{"compound": "tetragonal Mo4Nb", "space_group": "I4/m", "system": "(110) surface, 15.0 Å film", "method": "DFT (r2SCAN)", "E_vac − EF [eV]": 3.84}
{"compound": "orthorhombic Mo2WSi6", "space_group": "Fmmm", "system": "(010) surface, 7.8 Å film", "method": "DFT (PBEsol)", "E_vac − EF [eV]": 4.49}
{"compound": "NiCu2Sn4", "space_group": "R-3m", "system": "(0001) surface, 8.8 Å film", "method": "DFT (r2SCAN)", "E_vac − EF [eV]": 4.12}
{"compound": "monoclinic Sn3InAg", "space_group": "C2/m", "system": "(001) surface, 5.8 Å film", "method": "DFT-LDA", "E_vac − EF [eV]": 4.47}
{"compound": "PdPS", "space_group": "P213", "system": "(001) surface, 8.7 Å film", "method": "DFT-LDA", "E_vac − EF [eV]": 5.43}
{"compound": "Zn2IrGe", "system": "(0001)-oriented film, about 8 Å thick (on the ordered crystal's own axes), with Cd for the outermost Zn", "method": "DFT (PBEsol)", "E_vac − EF [eV]": 3.20}
{"compound": "TiWMoAl", "space_group": "F-43m", "system": "(110) surface, 8.8 Å film", "method": "rev-vdW-DF2", "E_vac − EF [eV]": 4.76}
{"compound": "orthorhombic ZnTi2Ge3", "space_group": "Amm2", "system": "(110) surface, 7.7 Å film", "method": "DFT-LDA", "E_vac − EF [eV]": 4.35}
{"compound": "monoclinic SnRuLa", "space_group": "C2/m", "system": "(001) surface, 19.9 Å film", "method": "BEEF-vdW", "E_vac − EF [eV]": 3.03}
{"compound": "cubic Al12Ni", "space_group": "Im-3", "system": "(001) surface, 3.7 Å film", "method": "r²SCAN+rVV10", "E_vac − EF [eV]": 4.06}
{"compound": "monoclinic CuLa6Se5", "space_group": "C2/m", "system": "(010) surface, 12.7 Å film", "method": "hybrid DFT (HSE06)", "E_vac − EF [eV]": 2.56}
{"compound": "Au8Ag", "space_group": "I4/mmm", "system": "(110) surface, 18.3 Å film", "method": "r²SCAN+SOC", "E_vac − EF [eV]": 5.09}
{"compound": "Sr2Pd", "space_group": "I4/mcm", "system": "(101) surface, 5.1 Å film", "method": "hybrid DFT (HSE06)", "E_vac − EF [eV]": 2.46}
{"compound": "tetragonal NbTiSb", "space_group": "P4/nmm", "system": "(100) surface, 8.8 Å film", "method": "vdW-DF3-opt2", "E_vac − EF [eV]": 4.01}
{"compound": "AuCa6Sb2", "system": "(10-10)-oriented film, about 14 Å thick (on the ordered crystal's own axes), with La for the outermost Ca", "method": "DFT (r2SCAN)", "E_vac − EF [eV]": 2.70}
{"compound": "Ag3InSn2", "space_group": "Cmcm", "system": "(010) surface, 8.5 Å film", "method": "HSEsol", "remark": "doubtful", "E_vac − EF [eV]": 4.48}